DFT results

Compound	Space group	Case	Theory	Result
NaPrTiO4	P4/nmm	S substituting for O (5-fold site), 12.5% S	PBEsol	electronic density of states near the Fermi level (within about 0.4 eV) 0.840 states/eV per atom; spin polarisation near the Fermi level 96.78 %; net μ_spin per cell 3.982 Bohr magnetons; largest single-site spin moment (m_max) 1.911 Bohr magnetons
CsHg2InSe4	I222	-	SOGGA	calculated Eg^dir 1.528 eV